First-principles data

Q: What does GFN1-xTB (tight binding) give for In6PAs5 [P3m1] (+2.4% biaxial strain in the (0001) plane, other dimensions held)?
A: The softest optical mode frequency at q = 0 (negative if unstable) is 20.94 cm⁻¹.

Task: estimate the MACE-MPA-0 (machine-learned potential) result for InGaAl2S6 [No. 164] (remark: without LO-TO splitting).
Answer: top zone-centre optical mode 453 cm⁻¹

Task: estimate the PBEsol+D3 result for spinel ZnIn2O4 [No. 227].
Answer: calculated minimum direct band gap 1.283 eV

Q: What does PBE+U give for CsFeGaF6 [Imma]?
A: The atomic volume is 16.5 Å³/atom.

Q: What does SCAN give for Mo4Se5Te3 [P3m1] (+3.6% biaxial strain in the (0001) plane) (remark: doubtful: so small a gap may close between the k-points)?
A: The calculated band gap E_g is 0.03 eV.

Task: estimate the MACE-MPA-0 (machine-learned potential) result for Pd3Co3Si2Ge [No. 6] (remark: without LO-TO splitting).
Answer: top zone-centre optical mode 387 cm⁻¹

Task: estimate the PBEsol result for Ge3SiC2 [No. 156] (under 8 GPa pressure).
Answer: DOS within ~0.2 eV of E_F 0.297 states/eV per atom

Task: estimate the r2SCAN result for ZrMoSi4 [No. 3].
Answer: ΔE_f -0.43 eV atom⁻¹